Computed values

Crystal & Symmetry & System & Theory & Volume [Å³ per atom] \\
\hline
Ca26Hg(O2)27 & I4/mmm, tetragonal & - & r²SCAN & 12 \\
Th2Ge3 & Fmmm, orthorhombic & nonmagnetic calculation & r²SCAN & 24 \\
Zr5Ru19P12 & P-62m, hexagonal & - & r²SCAN & 14 \\
PtZnGa & Pnma, orthorhombic & - & r²SCAN & 15 \\
PtGe7Te16 & I-4 & - & r2SCAN+rVV10 & 32 \\
Sc4TaN5 & Immm, orthorhombic & - & r2SCAN+rVV10 & 11 \\
Ba2PrTaO6 & R-3, rhombohedral & - & r²SCAN & 16 \\
Pt15GaB16 & Cm, monoclinic & - & r²SCAN & 12 \\